{"compound": "Ni2Cu2Zn", "space_group": "C2/m", "method": "r²SCAN", "ρ × λ (worst axis) [×10⁻¹⁶ Ω m²]": 8.23}
{"compound": "SrAu4Zn2", "space_group": "I4/mmm", "method": "r²SCAN", "ρ × λ (worst axis) [×10⁻¹⁶ Ω m²]": 17.3}
{"compound": "Au4Zn8Ga", "space_group": "Pmm2", "method": "r²SCAN", "ρ × λ (worst axis) [×10⁻¹⁶ Ω m²]": 18.8}
{"compound": "CrCoNi3", "space_group": "P21/m", "method": "r²SCAN", "ρ × λ (worst axis) [×10⁻¹⁶ Ω m²]": 17.8, "current spin polarization [%]": 41}
{"compound": "Zr6MoBi2", "space_group": "P-62m", "method": "r²SCAN", "ρ × λ (worst axis) [×10⁻¹⁶ Ω m²]": 42.5}
{"compound": "LiCu6Al6", "space_group": "Immm", "method": "r²SCAN", "ρ × λ (worst axis) [×10⁻¹⁶ Ω m²]": 14.5}
{"compound": "RuIr2Te6", "space_group": "C2/m", "method": "r²SCAN", "ρ × λ (worst axis) [×10⁻¹⁶ Ω m²]": 308}
{"compound": "Y3ScSb4", "space_group": "Cmmm", "method": "r2SCAN+rVV10", "ρ × λ (worst axis) [×10⁻¹⁶ Ω m²]": 75.3}
{"compound": "Y2Pd4GaSi3", "space_group": "P-4m2", "method": "r²SCAN", "ρ × λ (worst axis) [×10⁻¹⁶ Ω m²]": 23.8}
{"compound": "Y2TiPt3Ga4", "space_group": "P-4m2", "method": "r²SCAN", "ρ × λ (worst axis) [×10⁻¹⁶ Ω m²]": 21.6}
{"compound": "ZrPdAs", "space_group": "P-62m", "method": "r²SCAN", "ρ × λ (worst axis) [×10⁻¹⁶ Ω m²]": 26.0, "current spin polarization [%]": -14}
{"compound": "ZrZn2Ga3", "space_group": "Cmmm", "method": "r²SCAN", "ρ × λ (worst axis) [×10⁻¹⁶ Ω m²]": 20.8}
{"compound": "BaAgS2", "space_group": "P4/mmm", "method": "r2SCAN+rVV10", "ρ × λ (worst axis) [×10⁻¹⁶ Ω m²]": 936}
{"compound": "Ca2Au3Zn", "space_group": "Cm", "method": "r²SCAN", "ρ × λ (worst axis) [×10⁻¹⁶ Ω m²]": 16.5}
{"compound": "AcIr3Ge2", "space_group": "P6/mmm", "method": "r²SCAN", "ρ × λ (worst axis) [×10⁻¹⁶ Ω m²]": 39.7}
{"compound": "ZrAuIn2", "space_group": "P4/mmm", "method": "r²SCAN", "ρ × λ (worst axis) [×10⁻¹⁶ Ω m²]": 18.3}
{"compound": "ScNbSnC", "space_group": "P-6m2", "method": "r²SCAN", "ρ × λ (worst axis) [×10⁻¹⁶ Ω m²]": 99.3}
{"compound": "Ba4AlP4", "space_group": "P42/nmc", "method": "r2SCAN+rVV10", "ρ × λ (worst axis) [×10⁻¹⁶ Ω m²]": 47.0, "current spin polarization [%]": -80}
{"compound": "Fe5Pt6Ga", "space_group": "Immm", "method": "r²SCAN", "ρ × λ (worst axis) [×10⁻¹⁶ Ω m²]": 18.3, "current spin polarization [%]": 75}
{"compound": "Cs2Cu5Se4", "space_group": "Cmcm", "method": "r²SCAN", "ρ × λ (worst axis) [×10⁻¹⁶ Ω m²]": 647}
{"compound": "PuBi2", "space_group": "Cmcm", "method": "r2SCAN+rVV10", "ρ × λ (worst axis) [×10⁻¹⁶ Ω m²]": 88.1}
{"compound": "CoIr2", "space_group": "Pnma", "method": "r²SCAN", "ρ × λ (worst axis) [×10⁻¹⁶ Ω m²]": 17.0}
{"compound": "ScHf2ZnN", "space_group": "P4/mmm", "method": "r²SCAN", "ρ × λ (worst axis) [×10⁻¹⁶ Ω m²]": 15.5}
{"compound": "Cu2MgO4", "space_group": "Imma", "method": "r²SCAN", "ρ × λ (worst axis) [×10⁻¹⁶ Ω m²]": 133}
{"compound": "YMnCoP2", "space_group": "I-4m2", "method": "r²SCAN", "ρ × λ (worst axis) [×10⁻¹⁶ Ω m²]": 20.5}
{"compound": "ScNi6P4", "space_group": "P-6m2", "method": "r²SCAN", "ρ × λ (worst axis) [×10⁻¹⁶ Ω m²]": 20.5}
{"compound": "La2Au4Ga3Al", "space_group": "P-4m2", "method": "r²SCAN", "ρ × λ (worst axis) [×10⁻¹⁶ Ω m²]": 19.1}
{"compound": "La2Ag6Ga3", "space_group": "P-62m", "method": "r²SCAN", "ρ × λ (worst axis) [×10⁻¹⁶ Ω m²]": 24.1}
{"compound": "Mn7C3", "space_group": "Pnma", "method": "r²SCAN", "ρ × λ (worst axis) [×10⁻¹⁶ Ω m²]": 49.1}
{"compound": "MgCr6P4", "space_group": "P-6m2", "method": "r²SCAN", "ρ × λ (worst axis) [×10⁻¹⁶ Ω m²]": 61.8}
{"compound": "Ca6Pd3Pt", "space_group": "P21/m", "method": "r²SCAN", "ρ × λ (worst axis) [×10⁻¹⁶ Ω m²]": 50.8}
{"compound": "CaMnFeP2", "space_group": "I-4m2", "method": "r²SCAN", "ρ × λ (worst axis) [×10⁻¹⁶ Ω m²]": 51.0, "current spin polarization [%]": 88}